MgZn2S2Se [Cm], neutral Zn vacancy (next to 2 S and 2 Se), 36-atom cell
functional: LDA
remark: doubtful: the moment doesn't fit the electron count, so bands are partly filled on this k-mesh
net spin moment of the cell: 1.283 μB
largest spin moment on one atom: 0.259 μB

AsLa₂Te(110) slab [P4/mmm], d_slab = 9.4 Å
functional: vdW-DF2
remark: doubtful: it includes the strain energy of another functional's geometry
surface energy: 0.45 J/m²

C₇Hf₃NbTa₃ [P1], Cl substitutional on C (site 4 of 7), sublattice concentration 1/14
functional: r²SCAN
density of states within about 0.4 eV of the Fermi level: 0.282 states/eV per atom

IrMn₂Si [F-43m], As substitutional on Si, sublattice concentration 1/8
functional: PBEsol+DMFT
largest lasting moment of a d shell in the paramagnet: 3.083 μB
largest instantaneous moment of a d shell: 3.329 μB

CuTaZn₂, slab cut parallel to the (110) plane, ~8 Å thick, outermost Cu replaced by Au
functional: PBEsol
work function: 4.55 eV

Bi2Te3, Cl substituting for Te (site 2 of 3) in a sheet, 1 in 18
functional: HSE06
remark: doubtful
work function: 3.99 eV

Mo₃N₄Ta₄W [I4mm]
functional: PBEsol
energy of formation: -0.90 eV per atom

Zn₃V₂O₈ (zinc orthovanadate) [Cmce], Hg substitutional on Zn (site 2 of 2), sublattice concentration 1/6
functional: HSE06
substitution energy: 3.20 eV

Ir₂Sb₂TaY(100) slab [Pmn2₁], d_slab = 11.2 Å
functional: PBEsol
work function: 4.02 eV

Co₂Se₃Ti [P2₁/m], neutral interstitial Li atom, 24-atom supercell
functional: PBEsol+DMFT
largest lasting moment of a d shell in the paramagnet: 1.274 μB
largest instantaneous moment of a d shell: 1.751 μB

AgHfPd₂ [P4/mmm], neutral antisite Ag on the Hf sublattice, 32-atom supercell
functional: HSE06
density of states within about 0.4 eV of the Fermi level: 0.270 states/eV per atom

NiCu2 [P-3m1], (0001) surface, 12.2 Å film
functional: r²SCAN
mean distance to the nearest neighbour: 2.479 Å
distance between the film's outermost nuclei: 10.16 Å
shortest distance between two atoms: 2.473 Å